[r2SCAN] silver hexafluorophosphate (R-3): NN P–F separation = 1.62 Å, NN Ag–F separation = 2.50 Å
[r2SCAN] Pd6Pt2Cu (C2/m): Pd–Pd nearest-neighbor distance = 2.64 Å, NN Pd–Cu separation = 2.65 Å, Pt–Pt nearest-neighbor distance = 2.69 Å
[r2SCAN] Y2Cu2Sn (Immm): 400–700 nm absorption cross section per volume of a sphere in water in the small-particle limit = 22 μm²/μm³, 700–1350 nm absorption cross section per volume of a sphere in water in the small-particle limit = 5.4 μm²/μm³
[r2SCAN+rVV10] KTl2BiI6 (R3): NN Bi–I separation = 3.08 Å, NN K–I separation = 3.38 Å, NN Tl–I separation = 3.46 Å
[r2SCAN+rVV10 shifted to the HSE06 gap] Gd4Te3Se4 (C2/m): real part of the refractive index for E ∥ b at 589 nm = 3.06, refractive index at 53° from [001] at a wavelength of 589 nm = 3.11, principal refractive index at 589 nm (37° from a) = 3.43
[r2SCAN] CsLa(CO3)2 (C2/c): magnitude of the La quadrupole coupling constant = 46.9 MHz, maximum lanthanum nuclear quadrupole resonance (NQR) frequency = 9.50 MHz, carbon electric field gradient (V_zz) = 2.90 ×10²¹ V/m², EFG asymmetry parameter η at the C site = 0.19
[r2SCAN] Y6As3P2Te (C2/m): interband part of Im ε(ω) at a photon energy of 0.5 eV = 1.5, interband part of Im ε(ω) at a photon energy of 0.75 eV = 0.37, interband part of Im ε(ω) at a photon energy of 1 eV = 0.28, interband part of Im ε(ω) at a photon energy of 1.25 eV = 0.46, interband part of Im ε(ω) at a photon energy of 1.5 eV = 1.9, interband part of Im ε(ω) at a photon energy of 2 eV = 7.5
[r2SCAN] Mn3Ni (P4/mmm): interband part of Im ε(ω) at a photon energy of 0.5 eV = 40, interband part of Im ε(ω) at a photon energy of 0.75 eV = 32, interband part of Im ε(ω) at a photon energy of 1 eV = 21, interband part of Im ε(ω) at a photon energy of 1.25 eV = 14, interband part of Im ε(ω) at a photon energy of 1.5 eV = 11, interband part of Im ε(ω) at a photon energy of 2 eV = 13
[r2SCAN] LaY (R3m): Y–Y nearest-neighbor distance = 3.60 Å, NN La–Y separation = 3.65 Å
[r2SCAN] Ni9Ga2Te (P4/mmm): bulk elastic modulus = 190 GPa
[r2SCAN] Sr2AgSn3 (Cm): mean Bader atomic volume of strontium = 21.1 Å³, mean Bader atomic volume of silver = 27.7 Å³, mean Bader atomic volume of tin = 34.7 Å³
[r2SCAN] Y16Ru5In14 (P2/m): formation energy per atom = -0.60 eV/atom
[r2SCAN] Eu5(BO3)3Cl (C222_1): NN B–O separation = 1.37 Å, NN Eu–O separation = 2.40 Å, NN Eu–Cl separation = 2.86 Å
[r2SCAN] Cs2Ce2O5 (C2/m): mean Bader atomic volume of cesium = 38.0 Å³, mean Bader atomic volume of cerium = 18.7 Å³, mean Bader atomic volume of oxygen = 19.5 Å³
[r2SCAN] BiMg2O2(PO4) (Cmcm): electron effective mass along c = 0.46 m0, m_e*[100] = 0.92 m0, electron effective mass m_e* along the b direction = 30 m0
[r2SCAN] Zr4IrGa (I422): Drude plasma frequency = 2.98 eV, √⟨v_F²⟩ = 3.15 ×10⁵ m/s, interconnect figure of merit ρλ = 18.8 ×10⁻¹⁶ Ω m², plasma frequency along the direction where it is lowest = 1.78 eV, maximum plasma energy ħω_p = 4.50 eV, ρλ product along the best axis = 8.71 ×10⁻¹⁶ Ω m²